First-principles data

Calculations on ordered Mg2.5Cd0.5Bi2 (R3m) with r²SCAN yield a formation energy of -0.24 eV per atom.
Calculations on Th9CN2 (I4/mmm) with GGA-PBE yield a formation energy of -0.54 eV per atom.
With r²SCAN, we obtain for NiFeCaAs2 (I-4m2) a formation energy of -0.65 eV per atom.
With r²SCAN, we obtain for CuTeCl6 (C2) a formation energy of -0.70 eV per atom.
Calculations on BiBaO2Cl (P4/mmm) with r²SCAN+rVV10 yield a formation energy of -2.16 eV per atom.
Calculations on GaHfPt2 (Cmcm) with r²SCAN yield a formation energy of -1.03 eV per atom.
Calculations on CoReSi (Ama2) with r²SCAN yield a formation energy of -0.26 eV per atom.
Calculations on AlO(OH) (aluminum oxyhydroxide) (R3m) with r²SCAN+rVV10 yield a formation energy of -2.52 eV per atom. Experiment gives Al2O3(H2O) (α) a formation enthalpy of -479 kcal/mol (298 K).
With r²SCAN0, we obtain for Ba2RaCl6 (Immm) a formation energy of -3.00 eV per atom.
With r²SCAN, we obtain for BaBiO4B (P2_1/m) a formation energy of -2.37 eV per atom.
With GGA-PBE, we obtain for ZnCrO4 (zinc chromate) (Cmcm) a formation energy of -1.66 eV per atom.
Calculations on Mn4LuGe2 (P4_2/mnm) with r²SCAN yield a formation energy of -0.41 eV per atom.
With r²SCAN, we obtain for Rh5Mn3Sb2 (R-3m) a formation energy of -0.51 eV per atom.
With GGA-PBE, we obtain for V2SnTi3S4 (P-6m2) a formation energy of -1.03 eV per atom.
With GGA-PBE, we obtain for Ga2Fe (Fddd) a formation energy of -0.10 eV per atom.
Calculations on Sn3Zn3La2K (P-6m2) with r²SCAN yield a formation energy of -0.56 eV per atom.